Simulation summary

Hg10GeTcSe4S8 (0 1 1) [No. 1] | r2SCAN+rVV10 (remark: perhaps lowered by a distortion) | surface energy 0.3 J/m2